Simulation summary

the titanium zinc gallium nitride Ti4ZnGaN2 [P-6m2, #187] (1 + 1 superlattice) was studied in PET-OMAD-S (machine-learned potential), where its elastic Debye temperature equals 551.5 K.

Within r2SCAN meta-GGA, the Y-Ru-Zn compound Y3Ru2Zn [P4/mmm, #123] (remark: doubtful: the average over energy may be far from the value at the Fermi level itself, and can even change the other way) is found to have a density of states within about 0.4 eV of the Fermi level of 0.599 states/eV per atom.

V4C2SnGe [P-6m2] (1 + 1 superlattice) was studied in MS2 (remark: doubtful: it includes the strain energy of another functional's geometry), where its formation energy equals -0.44 eV/atom.

Within PET-OMat-S (machine-learned potential), Ag2Sb2TeSe [Pmc2_1, #26] (1 + 1 superlattice) is found to have a shear modulus (Hill average) of 9.53 GPa, a Young's modulus (Hill average) of 26.10 GPa, a highest zone-centre vibration of the computed cell of 206.2 cm⁻¹, a Poisson's ratio (Hill average) of 0.370, a longitudinal speed of sound in a polycrystal of 2.831 km/s and a transverse speed of sound in a polycrystal of 1.286 km/s.